DFT results

Task: estimate the HISS result for CdSnO2 in Pmm2, #25 (under 16 GPa pressure).
Answer: calculated energy gap 0.00 eV

Task: estimate the PET-OMat-S (machine-learned potential) result for BeCN2 in I-42d.
Answer: G_VRH 51.87 GPa, E_Hill 134.2 GPa, elastic stiffness c11 129.7 GPa, elastic stiffness c12 46.39 GPa, elastic stiffness c13 102.1 GPa and elastic stiffness c33 408.6 GPa